Simulation summary

| Crystal | Symmetry | Theory | Result |
|---|---|---|---|
| K2LaCl5 | Pnma | HSE06 | calculated smallest direct band-gap energy Eg,dir 6.30 eV; calculated Eg^SOC 6.17 eV |
| Hf2MnCo6 | Fmmm | r2SCAN | Vzz(Hf) 9.94 ×10²¹ V/m²; EFG asymmetry parameter η at the Hf site 0.34; Hf quadrupolar coupling constant CQ (absolute value) 810 MHz; frequency of the uppermost Hf NQR line 171 MHz; Vzz(Mn) -5.51 ×10²¹ V/m²; EFG asymmetry parameter η at the Mn site 0.82 |
| rhombohedral TlFe(SO4)2 | R-3 | r2SCAN+U | ΔHf -1.6 eV atom⁻¹ |
| hexagonal SrAgSb | P63/mmc | r2SCAN+rVV10 | electron DOS effective mass 1.0 mₑ; Nc at 300 K 2.5e+19 cm⁻³; energy separation to the next conduction band 0.37 eV; mh 0.15 mₑ; valence-band density-of-states effective mass 0.28 mₑ; valence band effective density of states Nv at 300 K 3.8e+18 cm⁻³ |
| monoclinic Ti6C3ON2 | C2/m | r2SCAN | density of electronic states at εF 0.32 per eV per atom |
| Fe5GeB2 | I4/mcm | r2SCAN | average Bader volume of Fe 10.2 Å³; average Bader volume of Ge 14.4 Å³; average Bader volume of B 8.3 Å³ |
| monoclinic TiV6Mn2 | C2/m | r2SCAN | absorption cross section per unit volume of a small sphere in water from 400 to 700 nm 9.0 μm²/μm³; absorption cross section per unit volume of a small sphere in water from 700 to 1350 nm 3.9 μm²/μm³ |
| monoclinic Pd4SnTe5 | C2/m | r2SCAN+rVV10 | calculated band gap Eg 0.0 eV |